- MnFe4Co [P3m1]: DFT-HSE06 density of states within about 0.2 eV of the Fermi level 0.687 states/eV per atom